Calculated properties

r2SCAN+rVV10 run on low-cristobalite SiO2(101) (single-silanol coverage: 4.9 nm⁻²), band of the Si-O stretch of OH bonded to Si (mixed with the bend of OH bonded to Si; motion of the slab's own bonds; the lower in wavenumber of 2 such; one mode per cell) at the reacting site before the step Ga-O-H* + HfCl4 → Ga-O-HfCl3* + HCl (earlier: GaMe3 binds at O-H and loses Me as CH4, then H2O replaces the grafted group's Me with OH, releasing CH4 (twice)), computational cell 1.6 nm² in area (remark: not checked against measurements) finished: out-of-plane IR intensity per cell = 34 km/mol
r2SCAN + one-dimensional multiphonon theory with HSE06 coupling run on hexagonal BN, O_N, total magnetization (μB): 0 for q = +1, 1 for q = 0 (remark: from an extrapolated curve; near or past the s-wave limit, so it only shows fast capture; such values missed their lab check badly, and real capture can be far faster) finished: electron trapping cross-section at room temperature, direct multiphonon mechanism, trap charge +1 before capture = 5.6e-13 cm²
PBEsol on HSE06 geometries run on wurtzite AlN, Ir_Al, charge -2, spin 1, about C3v symmetry, nucleus: Al with 4 N at 1.87 to 1.90 Å, 5.16 Å from the atom with the most spin, mean of 6 alike (remark: the isotropic part lacks core polarization) finished: isotropic ²⁷Al HFCC = 1.55 MHz, ²⁷Al dipolar hyperfine coupling b (A∥ = a_iso + 2b) = 0.24 MHz
LAK on r2SCAN geometries run on low-density amorphous InGaZnO4 (4.75 g/cm³), O atom (bonded to 1 In, 1 Ga and 1 Zn; 3.67 Å from the defect) at interstitial H (charge +1; as a hydroxyl; nearest metals Ga at 2.4 Å, Zn at 2.6 Å, In at 2.7 Å, Ga at 3.2 Å and Zn at 3.3 Å) (remark: such values missed their lab check; a learned potential made the glass; includes a lasting rearrangement of the glass) finished: nuclear quadrupole coupling constant C_Q of ¹⁷O = 3.92 MHz
r2SCAN run on cubic Sc2O3 in Ia-3, Mg_Sc, at the Sc site with 6 O neighbors (average distance 2.12 Å), spin moment 1 μB in the 0 charge state and 0 μB in the -1 charge state, with the -1 charge state in a metastable structure (remark: the same atoms are lower as another defect; this method missed its lab check) finished: (0/-1) level relative to the valence band maximum = 0.19 eV, (0/-1) level's depth below the conduction band minimum = 4.24 eV
optB88-vdW//rev-vdW-DF2 run on Ru(Me-amd)2(CO) adsorbed on Al/Ru-terminated RuAl(110), Me-amd: N,N'-dimethylacetamidinate (remark: the same calculation in rev-vdW-DF2 missed its lab check) finished: reaction energy of formation from solid ruthenium and the gases CH4, NH3, H2O and H2 = 7.41 eV
r2SCAN on r2SCAN+rVV10 geometries run on hydroxylated m-HfO2(-111) termination (per nm²: 2.3 terminal OH, 2.3 μ-OH, 2.3 H2O), C atom (in C4H12NSi; bonded to 2 H, N and C; C-N 1.48 Å, C-C 1.52 Å) of the adsorbed product of the step O-H* + SiH2(NEt2)2 → O-SiH2(NEt2)* + HNEt2, at a coverage of 0.76/nm² (remark: the product may have lower forms) finished: ground-state Bader charge of C = 0.36 e, net Bader charge of the core-ionized carbon atom, core-hole charge included = -0.77 e, adsorbate's uptake of Bader electrons in response to core ionisation (overstates the charge transfer) = 0.13
r2SCAN+rVV10 on rev-vdW-DF2 geometries run on clean hexagonal La2O3(0001), ordered monolayer of the amine C10H6F17N (R-NH2 → RNH2*, R = 1H,1H,2H,2H-perfluorodecyl) (remark: not checked against measurements; a small difference, which magnifies errors) finished: energy change per molecule added on taking the packing density from 2.49 to 2.99 per nm² (negative if energy is released) = -2.2 eV, energy change per molecule added on taking the packing density from 2.99 to 3.74 per nm² (negative if energy is released) = -1.4 eV
RPBE ΔSCF on r2SCAN+rVV10 geometries run on clean Mo(110), Cl atom (bonded to 3 Mo of the surface; one of 2 alike) of reacted AlMeCl2 (split into CH3Al (on Mo) and 2 × Cl (on Mo)), at a coverage of 0.89/nm² (remark: its lab check passed, but had no case like this; other products may be lower) finished: BE(Cl 2p3/2) relative to the Fermi edge with single-line experimental calibration = 199.50 eV
r2SCAN+rVV10 on rescaled r2SCAN geometries run on Mo2C in Pbcn, S_i, lowest-energy site, S referenced to H2S with H2 as by-product (remark: not checked against measurements; the lowest interstitial has a host atom off its site, which may take a high barrier to reach; in the undisturbed crystal it would dissolve less, bind to vacancies more strongly and perhaps move faster) finished: dissolution energy neglecting zero-point vibrations = 3.02 eV, ZPE-corrected solution energy (ZPE from r2SCAN) = 2.95 eV
r2SCAN run on CdSe in F-43m, in tension along [100], other stresses relaxed (remark: past the first instability in r2SCAN) finished: transverse strain along [010] at 42.5% tensile strain = -11.7 %, transverse strain along [010] at 45% tensile strain = -12.2 %, transverse strain along [010] at 47.5% tensile strain = -13.0 %, transverse strain along [010] at 50% tensile strain = -13.9 %, transverse strain along [010] at 52.5% tensile strain = -15.8 %
r2SCAN run on Zr in P63/mmc, C migration by the interstitial mechanism (remark: this method missed its lab check on diffusivities) finished: Em in the (001) plane (w/o ZPE) = 2.27 eV, ZPE-corrected diffusion barrier in the (001) plane = 2.23 eV
optB88-vdW//rev-vdW-DF2 run on reaction PtF6(g) + 3 Zn(C2H5)2(g) → Pt(s) + 3 Zn(g) + 6 C2H4(g) + 6 HF(g) (remark: this method missed its lab check, putting depositions too far uphill) finished: ΔEel for the reaction = -2.33 eV, reaction free energy ΔG(T = 200 °C, pi = 1 bar for each gas) = -9.65 eV, reaction free energy ΔG(T = 300 °C, pi = 1 bar for each gas) = -11.08 eV, reaction free energy ΔG(T = 400 °C, pi = 1 bar for each gas) = -12.50 eV
rev-vdW-DF2 run on clean Ir(111), band of the Ir-O stretch of O bonded to Ir and Mo (mixed with the Mo-Cl stretch of Cl bonded to Ir and Mo; one mode per cell) at the reacting site after the step MoO2Cl2 → MoOCl2* + O*, computational cell 1.0 nm² in area (remark: the product may have lower forms) finished: average length of the bonds undergoing the stretching vibration = 2.181 Å
LAK on r2SCAN geometries run on amorphous In-Ga oxide (In:Ga = 1:1), O atom (bonded to 2 In and 1 Ga; 2.97 Å from the defect) at interstitial H (charge +1; as a hydroxyl; nearest metals Ga at 2.5 Å, In at 2.7 Å, In at 2.7 Å, Ga at 2.8 Å and In at 3.1 Å) (remark: such values missed their lab check; a learned potential made the glass) finished: nuclear quadrupole coupling constant C_Q of ¹⁷O = 4.22 MHz
HSE06 on r2SCAN geometries run on ZnSe in F-43m, V_Zn at the Se core of the 30° Shockley partial dislocation, b = 1/6⟨112⟩, ξ ∥ ⟨110⟩, slip plane (111), lowest-energy core configuration found, one defect every 16.0 Å along the line (remark: the same calculation in r2SCAN missed its lab check in Si; the core shifts or is rebuilt, so it depends on the defects' spacing) finished: binding energy to the dislocation (positive = attractive) at a Fermi level 1.03 eV above the VBM = 1.21 eV, binding energy to the dislocation (positive = attractive) at a Fermi level 2.31 eV above the VBM = -0.43 eV
rev-vdW-DF2 run on splitting of surface-bound SiH3Cl into adsorbed SiH2Cl and one hydrogen adatom on the silicon-terminated (110) face of Mo3Si precovered with 8.9 chlorine atoms per square nanometer, slab area 1.35 × 10⁻¹⁴ cm² per cell (remark: this method missed its lab check on clean surfaces' barriers; the saddle has no imaginary mode on a rigid slab; the layer rearranges into a higher form than its reference, and a lower one may exist; DFT didn't follow the whole path; it binds differently on the clean surface) finished: transition-state destabilisation relative to the clean surface, both energies referenced to the gas (positive = less stable) = 2.27 eV
r2SCAN run on 4H-SiC in P63mc, C on Si's site next to vanadium (V, which isn't a vacancy) on Si's site, 4H polytype, charge +1, Cs symmetry, local vibrational mode: the highest of 6 found about its light atoms, mostly of atoms other than the defect's C, in a phonon gap (remark: the defect has a further local mode, which wasn't calculated) finished: fraction of the mode's kinetic energy on one C atom 1.68 Å from the defect C atom = 0.14, fraction of the mode's kinetic energy on one C atom 1.67 Å from the defect C atom = 0.12, fraction of the mode's kinetic energy on one C atom 1.66 Å from the defect C atom = 0.10, kinetic energy distribution (KED) fraction for one carbon atom in the vicinity of the defect = 0.07
HSE06 on r2SCAN+rVV10 geometries run on monolayer GaS on a polar monolayer of CuBiP2S6, √3×√3 on 1×1 cells, rotated by 30°, the polar layer strained to fit, the polar layer's dipole towards GaS, which lies on its side with the Cu (remark: not checked against measurements) finished: conduction band edge difference (GaS minus polar layer) = -0.090 eV, GaS CB edge vs. vacuum below the polar layer = -3.916 eV
r2SCAN with HSE06 band edges run on ordered AlSb0.125As0.875 in F-43m, Zn_Al, ordered alloy, 16e site, 3 As + 1 Sb neighbours at a mean 2.49 Å (remark: a further charge may be stable; this method missed its lab check) finished: highest stable charge state = 0.00 e, lowest stable net charge = -1 e
r2SCAN run on Ru in P63/mmc, decohesion at a (0001) layer of cobalt atoms substituting for ruthenium, Co areal density 7.9 nm⁻², i.e. 1 per 2 in-plane primitive cells, uncharged cell, interlayer spacing 2.13 Å at the cut finished: unrelaxed separation energy at an opening displacement of 2.2 Å = 4.899 J/m^2, decohesion energy for complete rigid separation = 5.377 J/m^2
DD-PBE0 on HSE06 geometries run on zinc-blende GaAs, Mg_Ga-V_As pair, charge +1, spin 1/2, about C3v symmetry, nucleus: Ga with 4 As at 2.46 to 2.48 Å, 3.82 Å from the atom with the most spin, mean of 6 alike (remark: this charge is never the stable one; not fully relaxed; the isotropic part lacks core polarization) finished: Fermi contact term for ⁶⁹Ga = 34.7 MHz, axial hyperfine coupling constant b of ⁶⁹Ga (with A∥ = a + 2b) = 1.80 MHz
r2SCAN run on MoSi2 in I4/mmm, one excess Ta atom, in a Mo site, the original Mo pushed off it finished: Ta site moment, m(Ta) = 0 μB, relaxation volume ΔV_rel = 30.3 Å3, shortest tantalum-silicon distance = 2.50 Å, shortest tantalum-molybdenum distance = 3.22 Å
r2SCAN on HSE06 geometries run on zinc-blende Si0.5Ge0.5, Co_Si, an ordered alloy, charge 0, spin 1/2, about C3v symmetry, nucleus: Si with 4 Ge at 2.39 to 2.40 Å, 7.84 Å from the atom with the most spin, mean of 3 alike (remark: may be spin-contaminated; the isotropic part lacks core polarization) finished: isotropic HFCC of ²⁹Si = -5.30 MHz, A_dip(²⁹Si) (A∥ = A_iso + 2A_dip) = -0.57 MHz